First-principles data

crystal & space group & system & theory & remark & result \\
\hline
monoclinic HfO$_{2}$ & P2$_{1}$/c & As replacing O, on the O site with 4 Hf neighbours at a mean 2.20 Å, net spin 0 μB at charge +3 and 1 μB at charge +2, in a metastable form at charge +2 & DFT-HSE06 & it has rearranged away from the named sites; one charge is never the lowest (negative U) & mass-weighted displacement ΔQ between the charge states (+3/+2) 4.23 amu^½ Å; largest displacement of an atom between the charge states (+3/+2) 0.37 Å \\
β-Si$_{3}$N$_{4}$ & - & Si self-interstitial, net spin 0 μB at charge -2 and 1 μB at charge -3 & DFT-r2SCAN & - & mass-weighted displacement ΔQ between the charge states (-2/-3) 5.65 amu^½ Å; largest displacement of an atom between the charge states (-2/-3) 0.54 Å \\
c-Si & - & defect pair of substitutional Pt and the Na interstitial, net spin 1 μB at charge +2 and 0 μB at charge +1 & DD-r2SCAN & the spin is unsure; the pair isn't bound at some charges & mass-weighted displacement ΔQ between the charge states (+2/+1) 2.14 amu^½ Å; largest displacement of an atom between the charge states (+2/+1) 0.14 Å \\
4H-SiC & - & defect pair of the H interstitial and the H interstitial, net spin 1 μB at charge -1 and 0 μB at charge -2 & DFT-r2SCAN & one charge is never the lowest (negative U); the pair isn't bound at some charges & mass-weighted displacement ΔQ between the charge states (-1/-2) 1.03 amu^½ Å; largest displacement of an atom between the charge states (-1/-2) 0.19 Å \\